Calculated properties

Q: What does vdW-DF-C09 give for a freestanding sheet of ScNbS2Se2 in C2/m, #12 (1 layer thick)?
A: The D(E) averaged from about 0.2 eV below to about 0.2 eV above E_F is 0.171 states/eV per atom.

Q: What does r2SCAN+D3(BJ) give for a freestanding sheet of Zn3SiSe in P3m1, #156 (3L)?
A: The D(E) averaged from about 0.2 eV below to about 0.2 eV above E_F is 0.161 states/eV per atom.

Task: estimate the DFT (PBEsol) result for an orthorhombic ditungsten carbide(001) slab (film thickness 5.2 Å) (remark: doubtful).
Answer: D(E) averaged from about 0.2 eV below to about 0.2 eV above E_F 0.390 states/eV per atom

Task: estimate the DFT (PBEsol) result for the (100) surface of LaScSb in I4/mmm (9.0 Å film).
Answer: D(E) averaged from about 0.2 eV below to about 0.2 eV above E_F 1.523 states/eV per atom

Task: estimate the PW91 result for a fluorite-type cobalt disilicide(110) slab (film thickness 3.8 Å).
Answer: D(E) averaged from about 0.2 eV below to about 0.2 eV above E_F 0.614 states/eV per atom

Task: estimate the DFT (r2SCAN) result for the (100) surface of rutile VO2 in P42/mnm (6.8 Å film).
Answer: D(E) averaged from about 0.2 eV below to about 0.2 eV above E_F 0.360 states/eV per atom, spin polarization P close to the Fermi level 100 % and largest local magnetic moment (spin contribution) 1.574 μB

Task: estimate the DFT (PBE) result for a Co3Al8(100) slab in C2/m, #12 (film thickness 8.0 Å).
Answer: D(E) averaged from about 0.2 eV below to about 0.2 eV above E_F 0.431 states/eV per atom

Task: estimate the optB88-vdW result for a TaNbCN(11-20) slab in R3m, #160 (film thickness 6.3 Å).
Answer: D(E) averaged from about 0.2 eV below to about 0.2 eV above E_F 0.578 states/eV per atom